First-principles data

Task: estimate the HSE06 on r2SCAN geometries result for an O atom (bonded to 1 Ga and 2 Zn; 3.73 Å from the defect) at an O vacancy with one H 2.0 Å away (charge -1; as H on metal; the missing O was bonded to 3 Ga; the metals nearest to the vacant site are Ga at 1.2 Å, Ga at 1.5 Å, Ga at 2.9 Å, Ga at 3.3 Å and Ga at 3.5 Å) in amorphous gallium zinc oxide with an atomic Ga:Zn ratio of 5:1 (remark: such values missed their lab check; a learned potential made the glass; metals trap two of the electrons; includes a lasting rearrangement of the glass).
Answer: C_Q (e²qQ/h) of ¹⁷O 4.31 MHz

Q: What does LAK on r2SCAN geometries give for an O atom (neighbours Ga at 1.85 Å (which has 4 O), Ga at 1.87 Å (3 O), Zn at 2.15 Å (5 O); 3.6 Å from the defect) at an O vacancy holding one H (charge 0; as H on metal; the missing O was bonded to 2 Ga and 1 Zn; nearest metals Ga at 1.8 Å, Ga at 1.9 Å, Zn at 3.3 Å, Ga at 3.3 Å and Ga at 3.3 Å) in amorphous gallium zinc oxide with an atomic Ga:Zn ratio of 2:1 (remark: not checked against measurements; a learned potential made the glass; the structure isn't a minimum in HSE06; it may ionize in a larger cell; this form is never the stable one in HSE06)?
A: The isotropic ¹⁷O hyperfine constant a_iso is -67.2 MHz, the smallest-magnitude principal value of the ¹⁷O hyperfine tensor is -54.5 MHz, the intermediate-magnitude ¹⁷O A-tensor principal component is -55.0 MHz and the ¹⁷O hyperfine tensor eigenvalue of greatest magnitude is -92.1 MHz.

Task: estimate the harmonic transition-state theory on rev-vdW-DF2 result for (CH3)2NNH2* dissociation into N(CH3)2* and NH2* on Rh(111) with 9.9 preadsorbed CO per nm² (1.01 nm² cell) (remark: this method missed its lab check on clean surfaces' barriers; the surface itself rearranges; the layer rearranges into a higher form than its reference, and a lower one may exist; the saddle is mainly another motion than the bond's breaking; may be too fast, as any rise to the separated fragments isn't counted).
Answer: log₁₀ of the forward rate constant kf (s⁻¹) at 200 °C -2.7, log₁₀ of the forward rate constant kf (s⁻¹) at 300 °C 0.3 and log₁₀ of the forward rate constant kf (s⁻¹) at 400 °C 2.4

Q: What does DFT-HSE06 give for an O vacancy near the interface of a SiO2 layer on the polar faces of GaN (2.5 Å into the amorphous SiO2 from interface 1, the Ga face, (0001), of GaN against SiO2) (remark: one site in one model; a metastable level; the defect moves or rebonds away from this site; this method missed its lab check)?
A: The trap energy ET − EV for the +2/+1 transition, with respect to the GaN valence band is 2.52 eV.

Task: estimate the rev-vdW-DF2//r2SCAN+rVV10 result for the reaction Br* + H* → HBr(g) (recombinative desorption) at an adatom and the nearest rest atom (Ge-Br and Ge-H) on otherwise clean Ge(111)-2x2 adatom structure (1.66 nm² cell) (remark: not checked against measurements).
Answer: reaction energy ΔEr to the isolated products 1.32 eV

Q: What does ωB97M-V/C-PCM//B3LYP-D4 give for Si–N bond cleavage by aqueous HF2⁻ in the silicon nitride cluster model SiF3-NHSiF3 (3 further explicit waters, etchant at 1 mol/L, associative path) (remark: this method missed its lab check; ωB97M-V's Si-N barriers are far below those from measured etch rates)?
A: The effective activation Gibbs energy at 25 °C (maximum rise above the lowest preceding minimum, reactants included) is 38.2 kJ mol⁻¹ and the log10 of the pseudo-first-order Eyring rate constant per bond in s⁻¹ at 25 °C and 1 mol/L etchant is 6.1.

Q: What does ωB97X-D3(BJ) give for the MoOF4 + SiCl4 → MoOClF3 + SiCl3F TS (ligand exchange, gas phase) (singlet path)?
A: The Si-F distance (forming bond) is 2.14 Å and the Si–F Mayer bond order (forming bond) is 0.30.

Q: What does DLPNO-CCSD(T)/CBS//B3LYP-D4 plus ωB97M-V/SMD solvation give for aqueous-phase Si–Si bond scission in the Si(SiH3)2F-SiH3 cluster model of Si through acid hydrolysis by H3O⁺ (3 further explicit waters, etchant at 1 mol/L, a second alternative to the lowest path found, associative path) (remark: this method missed its lab check; probably too high, as the hydronium must stay beside the bond)?
A: The effective activation Gibbs energy at 25 °C (maximum rise above the lowest preceding minimum, reactants included) is 182.6 kJ mol⁻¹.

Task: estimate the r2SCAN with HSE06 band edges result for a Mg dopant on a Ga site (Mg(Ga)) in beta-Ga2O3 (C2/m, No. 12) (on the 4i site with 6 O neighbours at a mean 2.00 Å, in the growth that favours it most, with chemical potentials relative to the elements of -5.22 eV for Mg and -3.57 eV for Ga) (remark: not checked against measurements).
Answer: ΔEf(q = +1) with the Fermi energy at the VBM 1.76 eV

Task: estimate the r2SCAN ΔSCF result for an In atom (with a share of the trapped electrons; neighbours O at 2.10, 2.15 and 2.21 Å; nearest metal In at 3.07 Å; 2.59 Å from the defect) at interstitial H (charge -1; as a hydroxyl; nearest metals In at 2.6 Å, In at 2.6 Å, In at 2.9 Å, In at 3.2 Å and In at 3.5 Å) in amorphous indium gallium oxide with an atomic In:Ga ratio of 3:1 (remark: not checked against measurements; a learned potential made the glass; metals trap two of the electrons, and in HSE06 such forms are almost never as stable as charge +1; without the cell's charged background, about 0.2 eV higher per unit of positive charge).
Answer: In 3d binding energy relative to the average for indium in the defect-free film 0.11 eV

Q: What does harmonic transition-state theory on RPBE//rev-vdW-DF2 give for H2* → 2 H* on Al/Rh-terminated RhAl(110) at 3.0 N(CH3)2 nm⁻² precoverage (1.01 nm² cell)?
A: The log10(k_rev/s⁻¹) at 300 °C, per site at unit coverages is 7.2 and the log10 of the reactive uptake coefficient at 300 °C, excluding site blocking by the layer is -0.6.

Task: estimate the ωB97X-D3(BJ) result for the product complex of the gas-phase ligand exchange YCp3 + AlCl3 → YCp2Cl + AlCpCl2 (singlet).
Answer: entropy change from the isolated reactants at 298 K and 1 bar -155.3 J/(mol K), r(Y–Cl) for the extra bond linking the two reactants 2.67 Å, MBO of the extra Y–Cl bond between the two reactants 0.49 and Hirshfeld partial charge summed over the first reactant's atoms 0.16 e